formula	space group	case	theory	remark	strain energy E_s [meV/atom]
Ti2Nb2VN5	I4mm	+2% biaxial strain in the (100) plane	DFT-PBEsol	doubtful	11.54